r²SCAN predicts that MnPdAu (space group P4/nmm) has a cell volume per atom of 15.9 Å^3/atom.
r²SCAN gives silver palladium oxide (AgPdO₃) (space group Cmmm, orthorhombic) (remark: the magnetic order is undecided) a largest local moment of 0.20 Bohr magnetons, a saturation magnetization of 0.06 T, a Fermi-level spin polarization magnitude of 18 % and a FM stabilisation energy against the most favourable competing order of 1 meV per magnetic atom.